Computed values

1. NbMoS4 in P-6m2, Sb(S) center (next to 3 Nb), 25% Sb: rVV10 electronic density of states near the Fermi level (within about 0.4 eV) 0.256 states/eV per atom
2. NaAlGe in P4/nmm, v(Ge) (q = 0) center, 24-atom cell: DFT (PBE) electronic density of states near the Fermi level (within about 0.4 eV) 0.213 states/eV per atom
3. Nb3W2C2N3 in P3m1, neutral C vacancy (site 1 of 2), 40-atom cell: vdW-DF electronic density of states near the Fermi level (within about 0.4 eV) 0.274 states/eV per atom
4. Hf2GaSb3 in P-4m2: DFT (PBE) electronic density of states near the Fermi level (within about 0.4 eV) 0.380 states/eV per atom
5. dititanium carbide in Fd-3m: DFT (PBE) electronic density of states near the Fermi level (within about 0.4 eV) 0.551 states/eV per atom
6. Hf3Zr2N5 in R-3m, neutral Zr vacancy, 30-atom cell: r2SCAN meta-GGA electronic density of states near the Fermi level (within about 0.4 eV) 0.252 states/eV per atom
7. Hf3Ti3N4 in R32, neutral N interstitial, 40-atom cell: DFT (PBEsol) electronic density of states near the Fermi level (within about 0.4 eV) 0.406 states/eV per atom
8. TaSnSe4 in P-3m1, neutral Cu interstitial, 24-atom cell: DFT (PBE) electronic density of states near the Fermi level (within about 0.4 eV) 0.377 states/eV per atom, net spin magnetic moment per cell 0.000 μ_B, largest atomic spin magnetic moment 0.000 μ_B